DFT results

r2SCAN+U predicts that FeTeO3 (Pnma, no. 62) has a calculated band gap of 2.89 eV. r2SCAN meta-GGA gives Hf10C9 (P-1, no. 2) a density of 12.57 g/cm³, an energy above competing phases of 3 meV/atom, a cohesive energy of 8.01 eV/atom and a states at Fermi level of 0.23 per eV per atom. the study of adsorption in BEEF-vdW (on RPBE's structures) predicts that a (101)-oriented surface of Sn3Pt2Mg (P-4m2, no. 115) (slab: large) has a spread of the adsorption energy of O over BEEF-vdW's ensemble of 0.70 eV, a spread of the adsorption energy of CO over BEEF-vdW's ensemble of 0.13 eV and a spread of the adsorption energy of O less that of CO over BEEF-vdW's ensemble of 0.77 eV. the study of doping limits (r2SCAN, against HSE06's band edges) predicts that Bi2SrO6 (P-31m, no. 162) has a p-type doping limit above the valence-band top of 1.93 eV and a n-type doping limit below the conduction-band bottom of -1.12 eV.